crystal & space group & system & measured & functional & result \\
\hline
behierite (TaBO4) & - & - & density 7.86 g/cm³ (behierite) & HSE & computed least direct gap 5.30 eV; density 8.05 g/cm³ \\
orthorhombic NiCeGe & Pnma, no. 62 & - & - & r²SCAN & density 8.07 g/cm³; energy above competing phases -35 meV/atom; cohesive energy 4.91 eV/atom; states at Fermi level 0.66 per eV per atom \\
cubic Fe2Co3Y3O12 & Ia-3d, no. 230 & - & - & r²SCAN+U & formation energy -2.37 eV/atom \\
tetragonal Mo2TiB2 & P4/mbm, no. 127 & - & - & r²SCAN & volume 11.2 Å³/atom \\
rhombohedral perovskite TiHgO3 & R-3c, no. 167 & - & - & r²SCAN & formation energy -2.08 eV/atom \\
hexagonal CrZrB4 & P6/mmm, no. 191 & - & - & r²SCAN & net magnetic moment 0.35 μB/atom \\
monoclinic Sr4SiIBr3 & C2/m, no. 12 & - & - & r²SCAN & net magnetic moment 0.00 μB/atom \\
tetragonal Ni6Ta3C2 & I4/mmm, no. 139 & - & - & r²SCAN & net magnetic moment 0.00 μB/atom \\
hexagonal MnSr2SiF2 & P6_3/mmc, no. 194 & - & - & r²SCAN & magnetisation with spins free to turn 0.00 T; net moment per magnetic atom with spins free to turn 0.00 μB \\
tetragonal ZrSiS & P4/nmm, no. 129 & - & - & GGA-PBE & net magnetic moment 0.00 μB/atom \\
cubic CrPdRbF6 & F-43m, no. 216 & element: Cr & - & r²SCAN+U+V & mean U by linear response in r2SCAN 5.74 eV; mean V to the ligands by linear response in r2SCAN 1.64 eV \\
tetragonal NaCl & I4/mmm, no. 139 & - & - & r²SCAN & net magnetic moment 0.00 μB/atom \\
tetragonal VOsO4 & I4_1md, no. 109 & - & - & r²SCAN & volume 10.2 Å³/atom \\
hexagonal Pd3LaGe2 & P6/mmm, no. 191 & - & - & r²SCAN & formation energy -0.67 eV/atom \\
triclinic Pb2Ag5O6 & P1, no. 1 & - & - & r²SCAN & density 8.99 g/cm³; cohesive energy 3.31 eV/atom \\
Ba2PbHfO6 & R32 & - & - & HSE & net magnetic moment 0.00 μB/atom \\